- wurtzite beryllium oxide: PBEsol, fully quasi-harmonic average linear CTE at 300 K from full quasi-harmonic PBEsol calculations 4.9 ppm/°C; vs experiment: linear thermal expansion coefficient = 9 10⁻⁶/K (mean value)
- P8O19 in Pm: hybrid DFT (HSE06) computed direct gap Eg^dir 7.00 eV
- lutetium arsenate in Cmcm, #63: DFT (r2SCAN) net magnetization 0.00 μB per atom
- lithium metathiogermanate in Cc, #9: DFT (r2SCAN) net magnetization 0.00 μB per atom
- InGa4AsP4 in Imm2, #44: hybrid DFT (HSE06) computed direct gap Eg^dir 1.74 eV, calculated density 4.50 g cm⁻³
- Ra2SrBr6 in I4/mmm: r2SCAN+rVV10 net magnetization 0.00 μB per atom
- ZrNb2MoN4 in P-6m2, #187: linear response in PBEsol electron-phonon coupling constant 0.35
- HfAs in P63/mmc, #194: r2SCAN+rVV10 volume per atom 20.0 A^3/atom
- In3VSe4 in I-43m: DFT (r2SCAN) computed bandgap 1.43 eV
- CaSbTe2 in P4/mmm, #123, wavelength: 800, thickness: 10: DFT (PBEsol) C* value in CIELAB colour space 15, solar absorptance αs (flat surface) 30 %, light transmittance τv of a layer of thickness 10 nm under daylight illumination 51 %, hyperbolic window width ΔE 0.00 eV, polarised reflectance contrast ΔR at 800 nm 3 points
- K2TaSbO6 in P23, #195: DFT (r2SCAN) formation energy per atom -2.32 eV atom⁻¹
- MgZnTe2 in P-4m2, #115: r2SCAN+rVV10 calculated density 4.66 g cm⁻³, E_hull (compound itself excluded from the hull) 21 meV/atom, atomisation energy per atom 2.89 eV atom⁻¹